According to r2SCAN, diffusion of the Co self-interstitial along the coincidence interface of Si-terminated CoSi2(111) with Ti(0001) (7:12 coincidence cell, rotation angle 10.9°, Ti strained by -2.2% and -2.2%) (remark: this method missed its lab check; an idealized interface; the host has moments that may be an artifact; the defect probably lies lower away from the interface; not relaxed in its magnetic state; the interface was relaxed in a higher electronic state) has a segregation energy from the same defect in bulk CoSi2 (negative if bound) of 0.08 eV. At the ωB97M-V//r2SCAN+rVV10 level, hexafluorobutadiene adsorbed on bare monoclinic ZrO2(-111) (coverage 0.75 per nm², reacted: split into C4F4 (on O and Zr) and 2 × F (on Zr), 2 C-F bonds opened) (remark: not checked against measurements; other products may be lower) shows a reactive adsorption energy from the gas (negative if exothermic) of -4.21 eV. At the ωB97M-V//ωB97X-D3(BJ) level, the gas-phase ligand exchange NbBr5 + Al(C2H5)3 → Nb(C2H5)Br4 + Al(C2H5)2Br (remark: not checked against measurements) shows a reaction enthalpy at 298 K of -75.9 kJ/mol, a Gibbs energy of reaction at 100 °C and 1 bar of -79.2 kJ/mol, a Gibbs energy of reaction at 200 °C and 1 bar of -80.5 kJ/mol, a Gibbs energy of reaction at 300 °C and 1 bar of -81.8 kJ/mol and a Gibbs energy of reaction at 400 °C and 1 bar of -83.1 kJ/mol. According to r2SCAN-D4/SMD//B3LYP-D4 with 12 explicit outer waters, the aqueous half-reaction [Fe(C5H7O2)(H2O)4]²⁺ + e⁻ ⇌ [Fe(C5H7O2)(H2O)4]⁺ (ligand, in any protonation state: acetylacetonate) (remark: the method's mean absolute error on like measurements is 0.30 V) has a standard reduction potential vs SHE of 0.16 V. According to HSE06, orthorhombic LuNiSn (Pnma) (DFT-r2SCAN optimised structure, b$_0$ < a$_0$ < c$_0$) has a product ρλ of resistivity and mean free path (constant mean free path, along a) of 18.5 ×10⁻¹⁶ Ω m², a product ρλ of resistivity and mean free path (constant mean free path, along b) of 12.6 ×10⁻¹⁶ Ω m², a product ρλ of resistivity and mean free path (constant mean free path, along c) of 23.8 ×10⁻¹⁶ Ω m² and a product ρλ of resistivity and mean free path (constant mean free path, from the conductivity's mean over directions) of 17.1 ×10⁻¹⁶ Ω m². At the PBEsol level, layered hexagonal AlN alloyed with In (33.3% of the cation sublattice), flat layers imposed (0% biaxial strain relative to the wurtzite phase's (0001) plane, one Al$_{32}$In$_{16}$N$_{48}$ SQS cell) (remark: not checked against measurements) shows a lattice constant a of 3.246 Å and a lattice constant c of 4.920 Å. According to HSE06 on r2SCAN geometries, a Ga atom (neighbours O at 1.86, 1.86 and 1.89 Å; nearest metal Ga at 3.08 Å; 1.73 Å from the defect) with the most spin in its sphere at an O vacancy (charge +1; the missing O was bonded to 1 In, 1 Ga and 1 Zn; nearest metals Ga at 1.7 Å, Zn at 2.0 Å, In at 2.5 Å, Ga at 3.1 Å and In at 3.5 Å) in amorphous mixed oxide of indium, gallium and zinc in the atomic proportions 1:3:2 (remark: a learned potential made the glass; this form is never the stable one in HSE06) has a net s spin on the atom (in its PAW sphere) of 0.081 electrons, a net p spin on the atom (in its PAW sphere) of 0.090 electrons and a net d spin on the atom (in its PAW sphere) of 0.015 electrons. At the transition-state theory on rev-vdW-DF2//r2SCAN+rVV10 level, the reaction O-H* + MoCl5 → O-MoCl4* + HCl at a full inhibitor layer of pinacolborane (bound by HBpin + H* → BC6H12O2* + H2; 2.8 per nm²), less one molecule per cell, on a-SiO$_2$ slab with 4.1 surface OH per nm² (A = 1.45 nm², P = 10 Pa) (remark: not checked against measurements; one patch of a glass that a learned potential made; the slab has a lower form; with estimated vibrations) shows a log10 of the net rate per site in s⁻¹, ignoring competing reactions (250 °C) of -4.6, a log10 of the net rate per site in s⁻¹, ignoring competing reactions (400 °C) of -3.7 and a log10 of the net rate per site in s⁻¹, ignoring competing reactions (550 °C) of -3.1. According to r2SCAN+rVV10, AlN (wurtzite), Zn content 8.33% and Si content 8.33% of cation sites (fully relaxed, single Al$_{40}$Zn$_4$Si$_4$N$_{48}$ SQS) has a mean Born effective charge of Al (perpendicular to c) of 2.56 e, a mean Born effective charge of Al (along c) of 2.70 e, a mean Born effective charge of Zn (perpendicular to c) of 1.74 e, a mean Born effective charge of Zn (along c) of 1.89 e, a mean Born effective charge of Si (perpendicular to c) of 3.08 e and a mean Born effective charge of Si (along c) of 3.33 e. At the RPBE on r2SCAN+rVV10 geometries level, a shorted capacitor of wurtzite Al0.67Sc0.33N (0001) on Pt(111) and under Al(111) (8 cation planes thick, ordered alloy with zigzag chains of the rarer cation, fcc Pt and fcc Al strained to fit the film, abrupt single-domain model, at the top electrode) (remark: the same calculation in r2SCAN+rVV10 missed its lab check; an electrode reconstructed; includes any change in the interface's bonding) shows a change in the electron barrier on polarization switching (pointing away from the electrode minus toward it) of 0.08 eV. At the r2SCAN+rVV10 level, TiCl$_4$ on Ge(100)-(2×1) bearing an OH–H pair on every dimer in the same-side (non-alternating) arrangement along the row (not dissociated, surface concentration 0.78E14 cm-2) (remark: not checked against measurements) shows an adsorption energy (negative if bound) of -1.20 eV. At the r2SCAN+rVV10 level, a 4-atom manganese nucleus on the graphene surface (most stable three-dimensional or standing geometry) shows a shortest Mn-Mn distance within the cluster of 2.53 Å, a shortest distance to a surface C atom of 2.34 Å, a net Bader charge on the cluster of 1.08 e, a net Hirshfeld spin moment on the cluster of 1.2 μB and an adhesion energy against the free cluster frozen in this shape (positive if bound) of 1.01 eV.